Calculated properties

Q: What does TM give for ordered Zr₀.₅Ti₀.₅Pd₂ (Cmmm, No. 65)?
A: The near-Fermi-level density of states (DOS, window half-width ≈ 0.4 eV) is 0.623 states/eV per atom.

Q: What does PBEsol+DMFT give for ScTiAu₂ (Pmm2, No. 25) (superlattice period 3 + 3)?
A: The largest paramagnetic-state d-shell local moment at long times is 0.625 Bohr magnetons, the largest instantaneous d-shell moment m_inst is 1.754 Bohr magnetons and the quasi-particle mass in units of the bare band mass is 1.429.

Q: What does PET-OMat-S (machine-learned potential) give for AlB2-type ZrB2 (P6/mmm)?
A: The incompressibility is 226 GPa.
When it is measured, the bulk modulus is 218 GPa.

Task: estimate the hybrid DFT (HSE06) result for ordered In₂Se₀.₅S₀.₅ (R3m, No. 160) (superlattice period 1 + 1).
Answer: ΔEf -0.31 eV atom⁻¹

Q: What does PBEsol+DMFT give for ZrMnGeC (P-6m2)?
A: The largest paramagnetic-state d-shell local moment at long times is 0.921 Bohr magnetons, the largest instantaneous d-shell moment m_inst is 2.106 Bohr magnetons and the quasi-particle mass in units of the bare band mass is 2.114.

Task: estimate the WC result for NbMnNi₂ (I4/mmm, No. 139).
Answer: net spin moment 0.60 μ_B/atom

Task: estimate the DFT-PBEsol result for CuAgAl₂O₄ (R-3m, No. 166) (superlattice period 1 + 1).
Answer: average volume per atom 10.5 Å^3/atom

Q: What does PET-OMat-S (machine-learned potential) give for TaNi₃AlGa (Pmmm, No. 47) (superlattice period 1 + 1)?
A: The incompressibility is 173 GPa.

Q: What does HSEsol give for Co₂C (Pnnm, No. 58)?
A: The calculated energy gap is 0.00 eV.

Task: estimate the DFT-PBEsol result for Zr₂V₃W (R-3m, No. 166).
Answer: incompressibility 171 GPa

Task: estimate the PET-OMAD-S (machine-learned potential) result for Y3ZrIr2Rh2 (P4/mmm) (4 + 4 superlattice).
Answer: incompressibility 132 GPa

Task: estimate the PET-OMat-S (machine-learned potential) result for V2Pd (P4/nmm).
Answer: VRH shear modulus G 44.54 GPa, VRH Young's modulus 123.1 GPa, stiffness matrix element C11 225.1 GPa, stiffness matrix element C12 151.7 GPa, stiffness matrix element C13 148.7 GPa and stiffness matrix element C33 211.9 GPa